| Compound | Space group | observed | Functional | Shear modulus of elasticity [GPa] | Young's modulus [GPa] |
|---|---|---|---|---|---|
| Ba$_2$Ca$_2$Zn | I4/mmm | - | r2SCAN+rVV10 | 11 | 26 |
| Hf5Al2C3 | R-3m | - | PBEsol | 120 | 287 |
| As$_3$Cd$_2$SbSi$_2$ | C2 | - | r2SCAN+rVV10 | 31 | 81 |
| Ga$_3$Ge$_2$NbO$_{14}$Sr$_3$ | P321 | - | r2SCAN | 47 | 121 |
| Heusler GaNi$_2$Zr | Fm$\bar{3}$m | - | PBEsol | 28 | 80 |
| elemental tantalum (Ta) | Im$\bar{3}$m | shear modulus = 69 GPa (bcc (A2)), Young's modulus = 185 GPa (annealed) | r2SCAN | 66 | 180 |
| BiNi$_2$Te | P$\bar{6}$m2 | - | r2SCAN+rVV10 | 44 | 116 |
| KNaTiO3 | C2/c | - | r2SCAN | 30 | 79 |